| Compound | Space group | Functional | Remark | Formation energy per atom [eV atom⁻¹] |
|---|---|---|---|---|
| CrRh2 | #63 | SevenNet-0 (machine-learned potential) | doubtful: it relaxed to a cell whose proportions differ from the given one's by over 8% | -0.1 |
| HgZnSTe | Cm | DFT-HSE06 | - | -0.4 |